Computed values

According to RPBE//rev-vdW-DF2, the reaction RuCp2* → Ru(Cp)* + (Cp)* on Al/Ru-terminated RuAl(110) (remark: this method puts whole depositions too far uphill) has a ΔE of reaction with adsorbates at infinite separation of -1.23 eV. At the rev-vdW-DF2 level, the reaction SiH2I2* → SiHI2* + H* on Si-terminated MnP-type RhSi(011) (axes b < a < c) precovered with 4.4 CH2CHCH2 per nm² (1.58 nm² cell) (remark: not checked against measurements; the layer rearranges into a higher form than its reference, and a lower one may exist) shows a ΔE of reaction with adsorbates at infinite separation of -0.72 eV. At the r2SCAN+rVV10 level, the reaction Al-O + HCl → Al-Cl + H-O of one molecule with one Al-O bond in amorphous Zr2Al2O7 (at one 1.81 Å bond picked as typical, with the attacked Al bonded to 5 O, and the leaving O to 1 Al and 2 Zr at angles of 101° and 125° to the bond) (remark: this method missed its lab check on reaction energies; a learned potential made the glass; other bonds change too; the search is unsure in glasses with a metal; the molecule falls apart with no barrier; the attacked bond doesn't fully break) shows a ΔE_r with respect to the isolated gas molecule and the empty glass host (exothermic if < 0) of 1.60 eV. According to rev-vdW-DF2, the RhCl(CO)₂ + B → Rh(CO)₂ + BCl reaction with all species adsorbed on Rh(100) (remark: this method puts whole depositions too far uphill) has a ΔE of reaction with adsorbates at infinite separation of 0.20 eV.